Calculated properties

With PBEsol, we obtain for scandium-doped wurtzite GaN (58.3% of cation sites) (cell relaxed to zero stress, single Sc$_{28}$Ga$_{20}$N$_{48}$ SQS, all units switched together via the layered hexagonal phase) (remark: the same calculation in r2SCAN+rVV10 missed its lab check; real films switch at far lower fields) a forward intrinsic coercive field (maximum-slope estimate from the switching path) of 3.4 MV/cm and an E$_c$ (intrinsic, max. path slope, backward) of 3.1 MV/cm. With rev-vdW-DF2, we obtain for an ordered monolayer of the alcohol C4H10O (R-OH → RO* + ½ H2, R = butyl) on bare Cu(111) surface (remark: not checked against measurements; a small difference, which magnifies errors) a grafting energy per additional molecule between grafting densities of 3.64 and 4.55 nm⁻² (negative = favourable) of -0.3 eV and a grafting energy per additional molecule between grafting densities of 4.55 and 5.21 nm⁻² (negative = favourable) of 0.0 eV. With harmonic transition-state theory on rev-vdW-DF2, we obtain for CHCHCCHCHO(ads) → CCHCCHCHO(ads) + H(ads) on the Ru(0001) surface (remark: this method missed its lab check on barriers) a log10 k$_{fwd}$ (s⁻¹) at 200 °C of 10.2, a log10 k$_{fwd}$ (s⁻¹) at 300 °C of 10.7, a log10 k$_{fwd}$ (s⁻¹) at 400 °C of 11.2 and a lg(k$_{rev}$/s⁻¹) at 300 °C, site-normalised, unit coverages of 7.9. With r2SCAN+rVV10, we obtain for wurtzite Al$_{0.67}$Sc$_{0.33}$N with 8.33% Zn and 8.33% Hf on the cation sublattice (zero stress, one Al$_{24}$Sc$_{16}$Hf$_4$Zn$_4$N$_{48}$ special quasirandom structure (SQS), single-domain) (remark: this method missed its lab check; uncertain, as one strain is very soft; functionals disagree widely) a piezoelectric charge coefficient (d33) of 47.0 pm/V.